DFT results

Q: What does LAK give for CdHgS2 (P4/mmm)?
A: The volume is 22.1 Å³ per atom.